{"compound": "HZO", "space_group": "Pc", "system": "(Sc_Hf–Ta_Hf) defect complex, polar orthorhombic phase, Hf and Zr in alternate (001) planes, charge +1, spin 1/2, about C1 symmetry, nucleus: O with 1 Hf at 2.02 Å, 1 Zr at 2.13 Å and 1 Sc at 2.15 Å, 2.68 Å from the atom with the most spin", "method": "PBEsol on HSE06 geometries", "isotropic ¹⁷O HFCC [MHz]": -5.96, "A_dip(¹⁷O) (A∥ = A_iso + 2A_dip) [MHz]": -16.0, "eQV_zz/h at the ¹⁷O nucleus [MHz]": -0.15, "spin density integrated over the atom's Voronoi cell [electrons]": 0.104}
{"compound": "amorphous In-Ga oxide (In:Ga = 3:1)", "system": "In atom (bonded to 5 O; 3.98 Å from the defect) at an O vacancy (charge +2; the missing O was bonded to 3 In and 1 Ga; nearest metals Ga at 2.0 Å, In at 2.3 Å, In at 2.7 Å, In at 2.8 Å and In at 3.1 Å)", "method": "r²SCAN", "remark": "not checked against measurements; a learned potential made the glass; without the cell's charged background, about 0.2 eV higher per unit of positive charge; with the core hole its sign may differ", "initial-state indium 1s core-electron binding energy minus its mean value in the film without defects [eV]": 0.09, "initial-state chemical shift of the In 1s XPS binding energy from the same atom's defect-free value [eV]": 0.17}
{"compound": "C", "space_group": "Fd-3m", "system": "Sn on C's site next to a vacancy of C, charge -1, spin 1/2, about C2h symmetry, nucleus: C with 4 C at 1.52 to 1.56 Å, 1.52 Å from the atom with the most spin, mean of 4 alike", "method": "DD-PBE0 on HSE06 geometries", "A_iso(¹³C) [MHz]": -7.82, "¹³C anisotropic hyperfine parameter b (A∥ = a + 2b) [MHz]": 1.31, "spin density integrated over the atom's Voronoi cell [electrons]": 0.004}
{"compound": "gallium nitride", "system": "Pb_Ga, charge 0, spin 1/2, about C3v symmetry, nucleus: Ga with 4 N at 1.92 to 1.96 Å, 3.96 Å from the atom with the most spin, mean of 6 alike", "method": "DD-PBE0 on HSE06 geometries", "remark": "the sign means little, as η is near 1", "⁶⁹Ga quadrupolar coupling constant CQ [MHz]": -5.89}
{"compound": "zincblende SiGe", "system": "Tc_Si, an ordered alloy, charge 0, spin 1/2, about D2d symmetry, nucleus: Si with 4 Ge at 2.40 to 2.41 Å, 3.93 Å from the atom with the most spin, mean of 4 alike", "method": "HSE06", "remark": "the isotropic part lacks core polarization", "smallest-magnitude principal value of the ²⁹Si hyperfine tensor [MHz]": -22.3, "²⁹Si principal hyperfine coupling constant (intermediate in magnitude) [MHz]": -22.4, "largest-magnitude principal value of the ²⁹Si hyperfine tensor [MHz]": -29.2}
{"compound": "zinc-blende ZnS(110), with one H2S for each top Zn, a third of them split into SH and H", "system": "Cl atom (in Cl5Si2; bonded to Si; accepting an H bond from S; one of 5 alike) of the adsorbed product of the step S-H* + Si2Cl6 → S-Si(SiCl3)Cl2* + HCl (SiCl3 = trichlorosilyl), coverage 0.82 per nm²", "method": "r²SCAN on r²SCAN+rVV10 geometries", "remark": "the surface is metastable, as it has a lower form; the product may have lower forms", "ground-state partial charge on Cl from Bader analysis [e]": -0.74, "q_Bader(Cl) with the core hole (hole charge included) [e]": -0.01, "Bader electrons gained by the adsorbate upon core-hole creation (overestimates the charge transfer)": 0.19, "peak-to-peak variation of the initial-state chlorine 2p3/2 shift among like atoms [eV]": 0.21}
{"compound": "amorphous InZnO_x (In/Zn = 1/5)", "system": "O atom (neighbours Zn at 2.07 Å (which has 3 O), Zn at 2.11 Å (5 O), Zn at 2.11 Å (4 O), Zn at 2.14 Å (4 O), In at 2.24 Å (6 O); 2.58 Å from the defect) at an O vacancy (charge 0; the missing O was bonded to 4 Zn; nearest metals Zn at 1.7 Å, Zn at 1.7 Å, Zn at 1.8 Å, Zn at 2.4 Å and Zn at 3.2 Å), 1 eV broadening, energy scale calibrated to ZnO's measured peak", "method": "LAK with a full core hole on r²SCAN geometries", "remark": "not checked against measurements; a learned potential made the glass", "maximum cross-section σ_max of the 1st of 2 O K-edge absorption peaks [Mb]": 1.10, "peak absorption cross section at the oxygen K edge (2nd peak out of 2) [Mb]": 0.82}
{"compound": "As diffusion in bulk Rh", "method": "r²SCAN", "remark": "this method missed its lab check", "Em of the substitutional As–Rh vacancy pair [eV]": 1.32}